Calculated properties

PBEsol ΔSCF on r2SCAN+rVV10 geometries gives an S atom (bonded to H and C, and to Si of the surface) of intact adsorbed EtSH on bare Si0.5Ge0.5(100), with buckled dimers (p(2×2)) (coverage 0.82 per nm²) (remark: its lab check passed, but had no case like this; one random arrangement of the alloy) a S 2p3/2 binding energy (referenced to the vacuum level of the adsorbate-free surface, calibrated to one measured line) of 168.96 eV.